DFT results

Within GGA-PBEsol, TiO2 (anatase, 16 f.u.) with 2 of the Ti sites occupied by Gd and 1 of the O sites vacant (most stable configuration found, cell and ions fully relaxed, P1 symmetry, ideal anatase axes (a ≤ b), single-domain response at fixed strain, T = 0 K) (remark: the same calculation in r2SCAN+rVV10 missed its lab check; the anatase cell is probably only metastable; the cell is polar, so this may be a frozen ferroelectric's response) is found to have a Tr(ε_static)/3 of 37.0, an εa(0) of 38.3, a static dielectric constant along b of 50.1 and a total (ionic + electronic) dielectric constant in the c direction of 22.6.
Within GGA-PBEsol, perovskite SrTiO3 with 1 In and 1 Ta both substituting for Ti per 4 formula units (most favorable arrangement found, cell and ions relaxed, space group P1, pseudo-cubic axes with a ≤ b ≤ c, monodomain fixed-strain response at 0 K) (remark: the same calculation in r2SCAN+rVV10 missed its lab check; the cell is polar, so this may be a frozen ferroelectric's response; omits the quantum motion that keeps real SrTiO3 non-polar) is found to have a Tr(ε_static)/3 of 63.6, an εa(0) of 47.9, a static dielectric constant along b of 61.6 and a total (ionic + electronic) dielectric constant in the c direction of 81.3.
the 8-formula-unit anatase TiO2 cell containing 1 Lu_Ti and 1 F_O (lowest arrangement found, stress-free, space group Cmm2, the ideal anatase cell's axes a ≤ b, single domain at 0 K and fixed strain) was studied in LDA (remark: the same calculation in r2SCAN+rVV10 missed its lab check), where its Tr(ε_static)/3 equals 48.7, its εa(0) equals 39.1, its static dielectric constant along b equals 84.8 and its total (ionic + electronic) dielectric constant in the c direction equals 22.2.
Pca2₁ Hf0.5Zr0.5O2 with 3.12% Sr on cation sites, compensated by vacancies on 1.56% of O sites (fully relaxed, single Zr16Hf15SrO63 SQS) was studied in HSE06, where its average low-frequency dielectric constant at constant strain equals 23.0, its static dielectric tensor component ε11 at fixed strain, with 1 along the long axis a equals 20.1, its ε22(0), electronic plus ionic, at fixed strain equals 24.2 and its static relative permittivity εr along the polar c-axis at constant strain equals 24.7.
RP-structured Sr3Ti2O7 ((001) film biaxially strained by +0.5%, I4/mmm structure, indexed on the parent RP cell with a ≤ b, single domain, clamped at constant strain, 0 K) was studied in GGA-PBEsol (remark: the same calculation in r2SCAN+rVV10 missed its lab check), where its Tr(ε_static)/3 equals 300, its out-of-plane static dielectric constant equals 28.2, its εa(0) equals 436, its static dielectric constant along b equals 436 and its total (ionic + electronic) dielectric constant in the c direction equals 28.2.
P21/c ZrO2 with 3.12% of the cations replaced by Te (fully relaxed, single Zr31TeO64 SQS) was studied in HSE06, where its average low-frequency dielectric constant at constant strain equals 19.7, its smallest principal value of εr^S (static) equals 16.8, its intermediate principal component of the static permittivity tensor (clamped) equals 20.5 and its ε_max^S (static, largest principal value) equals 21.9.
Lu/Ta co-substituted Pca2₁ HfO2 (Lu on 3.12% of cation sites, Ta on 3.12% of cation sites) (fully relaxed, single Hf30LuTaO64 SQS) was studied in r²SCAN, where its average low-frequency dielectric constant at constant strain equals 21.9, its static dielectric tensor component ε11 at fixed strain, with 1 along the long axis a equals 19.4, its ε22(0), electronic plus ionic, at fixed strain equals 24.0 and its static relative permittivity εr along the polar c-axis at constant strain equals 22.2.
m-phase Hf0.5Zr0.5O2 (P21/c), Sc dopant at 6.25% of cation sites, O vacancies at 1.56% (charge-compensating) and 3.12% (uncompensated) of O sites (fully relaxed, single Hf15Zr15Sc2O61 SQS) was studied in HSE06 (remark: not checked against measurements), where its average low-frequency dielectric constant at constant strain equals 17.8, its orientationally averaged ε∞ equals 4.63, its smallest principal value of εr^S (static) equals 15.3, its intermediate principal component of the static permittivity tensor (clamped) equals 18.3 and its ε_max^S (static, largest principal value) equals 19.8.
Ti-doped t-HfO2 (P42/nmc, 12.5% Ti on cation sites) (epitaxial constraint: polar phase (111), biaxial strain 0%, orientation of lowest energy for this phase, 1 SQS, Hf28Ti4O64) was studied in LDA (remark: the same calculation in r2SCAN+rVV10 missed its lab check; the tetragonal cell is distorted, and is tetragonal only on average), where its average low-frequency dielectric constant at constant strain equals 31.9, its static permittivity normal to the film at fixed strain, with its fourfold axis at about 55° to the film's normal equals 31.1, its smallest principal value of εr^S (static) equals 19.8, its intermediate principal component of the static permittivity tensor (clamped) equals 36.4 and its ε_max^S (static, largest principal value) equals 39.5.
Within r²SCAN+rVV10 with PBEsol's Born charges and ε∞, rock-salt MgO with 1 Ca for Mg in 16 formula units (stress-free, space group Im-3m, pseudocubic axes a ≤ b ≤ c, single domain at 0 K and fixed strain) (remark: this method missed its lab check; r2SCAN+rVV10 misses the rise in permittivity seen in real (Be,Mg)O films) is found to have a Tr(ε_static)/3 of 10.4, an εa(0) of 10.4, a static dielectric constant along b of 10.4 and a total (ionic + electronic) dielectric constant in the c direction of 10.4.
Pca2₁ HfO2 with 6.25% Er on cation sites, compensated by vacancies on 1.56% of O sites ((111) film, 0% biaxial strain, one Hf30Er2O63 SQS) was studied in GGA-PBEsol (remark: not checked against measurements), where its average low-frequency dielectric constant at constant strain equals 22.3, its through-thickness static dielectric constant at fixed strain equals 22.1, its orientationally averaged ε∞ equals 5.07, its static dielectric tensor component ε11 at fixed strain, with 1 along the long axis a equals 19.8, its ε22(0), electronic plus ionic, at fixed strain equals 24.1 and its static relative permittivity εr along the polar c-axis at constant strain equals 22.9.
Within r²SCAN+rVV10 with PBEsol's Born charges and ε∞, anatase-type TiO2 with Ti-site co-doping by 1 In and 1 V per 8 formula units (lowest arrangement found, stress-free, space group Cmm2, the ideal anatase cell's axes a ≤ b, single domain at 0 K and fixed strain) (remark: this method missed its lab check; the cell is polar, so this may be a frozen ferroelectric's response) is found to have a Tr(ε_static)/3 of 60.1, an εa(0) of 116, a static dielectric constant along b of 43.9 and a total (ionic + electronic) dielectric constant in the c direction of 19.9.
Pca2₁ HfO2 with 6.25% Gd on cation sites, compensated by vacancies on 1.56% of O sites ((001) film, 0% biaxial strain, one Hf30Gd2O63 SQS) was studied in r²SCAN+rVV10 (remark: not checked against measurements), where its average low-frequency dielectric constant at constant strain equals 21.2, its through-thickness static dielectric constant at fixed strain equals 22.3, its orientationally averaged ε∞ equals 4.69, its static dielectric tensor component ε11 at fixed strain, with 1 along the long axis a equals 18.8, its ε22(0), electronic plus ionic, at fixed strain equals 22.5 and its static relative permittivity εr along the polar c-axis at constant strain equals 22.3.
La/Ta co-substituted Pca2₁ HfO2 (La on 6.25% of cation sites, Ta on 6.25% of cation sites) ((001) film, -2% biaxial strain, one Hf28La2Ta2O64 SQS) was studied in r²SCAN (remark: not checked against measurements), where its average low-frequency dielectric constant at constant strain equals 21.9, its through-thickness static dielectric constant at fixed strain equals 23.1, its orientationally averaged ε∞ equals 4.78, its static dielectric tensor component ε11 at fixed strain, with 1 along the long axis a equals 19.3, its ε22(0), electronic plus ionic, at fixed strain equals 23.4 and its static relative permittivity εr along the polar c-axis at constant strain equals 23.1.
Hf0.5Zr0.5O2:Gd (6.25 cat%) in the monoclinic P21/c phase with compensating V_O on 1.56% of sites (fully relaxed, single Hf15Zr15Gd2O63 SQS) was studied in r²SCAN+rVV10, where its average low-frequency dielectric constant at constant strain equals 18.2, its smallest principal value of εr^S (static) equals 15.4, its intermediate principal component of the static permittivity tensor (clamped) equals 18.9 and its ε_max^S (static, largest principal value) equals 20.4.
Within LDA, rutile TiO2 with 2 Al for Ti and 1 O vacancy in 16 formula units (lowest arrangement found, (101) film at -2% biaxial strain, space group P1, the ideal rutile cell's axes, single domain at 0 K and fixed strain) (remark: the same calculation in r2SCAN+rVV10 missed its lab check; the rutile cell can't hold a distortion that may lower it; functionals disagree over twofold along one direction; for one orientation of the dopants; the cell is polar, so this may be a frozen ferroelectric's response; undoped rutile TiO2 comes out much too soft) is found to have a Tr(ε_static)/3 of 120, an out-of-plane static dielectric constant of 205, an εa(0) of 69.5, a static dielectric constant along b of 64.7 and a total (ionic + electronic) dielectric constant in the c direction of 226.